DFT results

Crystal & Symmetry & Functional & Remark & Energy of mixing from Nb2V3Al and Nb2Ta3Al in the R-3m structure [meV/atom] \\
\hline
AlVTa$_{2}$Nb$_{2}$ & C2/m, no. 12 & hybrid DFT (HSE06) & doubtful: it includes the strain energy of another functional's geometry & -7.653 \\